First-principles data

1. As2O2ClBr, sheet: PBEsol+D3 E_vac − E_CBM 4.1 eV
2. Zr2S2SeTe, two-dimensional (2D) nanosheet, +6% in-plane biaxial strain: r2SCAN+SOC (remark: doubtful) E_vac − E_CBM 4.9 eV
3. Bi2InSb3Se9, sheet: PBE+D3(BJ) (remark: doubtful) E_vac − E_CBM 4.6 eV
4. GeSe (germanium(II) selenide), two-dimensional (2D) nanosheet, +1.5% uniaxial strain along the shortest lattice vector: DFT (PBEsol) E_vac − E_CBM 3.5 eV